First-principles data

Task: estimate the DFT (PBE) result for CdTe (+1% equibiaxial strain in (111)).
Answer: E<sub>strain</sub> 1.224 meV per atom and average in-plane normal stress (+ tensile, − compressive) 0.642 GPa

Task: estimate the MACE-MPA-0 (machine-learned potential) result for Ba<sub>4</sub>PdO<sub>6</sub> (#167) (+2.4% equibiaxial strain in (10-10)).
Answer: E<sub>strain</sub> 7.498 meV per atom and average in-plane normal stress (+ tensile, − compressive) 2.595 GPa

Task: estimate the AM05 result for α2-Ti<sub>3</sub>Ga (uniaxial [11-20] strain of +1.5%).
Answer: E<sub>strain</sub> 1.098 meV per atom and uniaxial tensile stress (negative in compression) 1.821 GPa

Q: What does r2SCAN meta-GGA give for CoPdSbAs (#25) (+1.2% equibiaxial strain in (001))?
A: The E<sub>strain</sub> is 2.723 meV per atom and the average in-plane normal stress (+ tensile, − compressive) is 1.977 GPa.

Q: What does PET-OMat-S (machine-learned potential) give for In<sub>3</sub>As<sub>2</sub>Sb (#156) (uniaxial [11-20] strain of -0.75%)?
A: The E<sub>strain</sub> is 0.348 meV per atom and the uniaxial tensile stress (negative in compression) is -0.431 GPa.

Q: What does DFT (PBEsol) give for Cu<sub>2</sub>ZnHfS<sub>4</sub> (#82) (uniaxial [110] strain of +1%)?
A: The E<sub>strain</sub> is 0.324 meV per atom and the uniaxial tensile stress (negative in compression) is 0.588 GPa.

Task: estimate the MACE-MPA-0 (machine-learned potential) result for MnFePtNi (#99) (-2.4% equibiaxial strain in (110)).
Answer: E<sub>strain</sub> 14.66 meV per atom and average in-plane normal stress (+ tensile, − compressive) -7.652 GPa

Task: estimate the Tersoff (force field) result for Si3C (P-4m2) (+1.2% biaxial strain in the (001) plane).
Answer: E<sub>strain</sub> 2.991 meV per atom and average in-plane normal stress (+ tensile, − compressive) 2.770 GPa

Task: estimate the SevenNet-l3i5 (machine-learned potential) result for Hf<sub>5</sub>CN<sub>4</sub> (#166) (uniaxial [0001] strain of +1%).
Answer: E<sub>strain</sub> 1.053 meV per atom and uniaxial tensile stress (negative in compression) 2.846 GPa

Q: What does MACE-MPA-0 (machine-learned potential) give for LiNbO2 (P63/mmc) (+1% biaxial strain in the (0001) plane)?
A: The E<sub>strain</sub> is 2.880 meV per atom and the average in-plane normal stress (+ tensile, − compressive) is 4.503 GPa.

Task: estimate the PET-MAD-S 1.6+D3(BJ) (machine-learned potential) result for α-Si<sub>3</sub>N<sub>4</sub> (+0.8% equibiaxial strain in (0001)).
Answer: E<sub>strain</sub> 1.968 meV per atom and average in-plane normal stress (+ tensile, − compressive) 3.776 GPa

Task: estimate the PET-OMat-S (machine-learned potential) result for Ga2NP (P3m1) (-4.5% biaxial strain in the (0001) plane, other dimensions held).
Answer: E<sub>strain</sub> 50.58 meV per atom and average in-plane normal stress (+ tensile, − compressive) -12.13 GPa

Q: What does GFN1-xTB (tight binding) give for HfTi2V2N5 (R3m) (-0.8% biaxial strain in the (0001) plane) (remark: doubtful: it relaxed to a cell whose proportions differ from the given one's by over 8%)?
A: The E<sub>strain</sub> is 1.582 meV per atom and the average in-plane normal stress (+ tensile, − compressive) is -4.051 GPa.

Q: What does Stillinger-Weber (force field) give for ZnSe (-3% equibiaxial strain in (001))?
A: The E<sub>strain</sub> is 12.26 meV per atom and the average in-plane normal stress (+ tensile, − compressive) is -3.079 GPa.

Q: What does PET-OMAD-S (machine-learned potential) give for SnSiGe<sub>2</sub> (#160) (+1% equibiaxial strain in (0001))?
A: The E<sub>strain</sub> is 1.709 meV per atom and the average in-plane normal stress (+ tensile, − compressive) is 1.148 GPa.

Task: estimate the PET-MAD-S 1.6 (machine-learned potential) result for SnSi<sub>4</sub>C<sub>5</sub> (#119) (+1.5% equibiaxial strain in (100)).
Answer: E<sub>strain</sub> 7.520 meV per atom and average in-plane normal stress (+ tensile, − compressive) 6.933 GPa